With PET-MAD-S 1.6 (machine-learned potential), we obtain for TaNbRu3 (Cmcm) a cell volume per atom of 15.7 Å^3/atom.

Calculations on TaNbPt8 (P4/m) with r2SCAN yield a cell volume per atom of 15.6 Å^3/atom.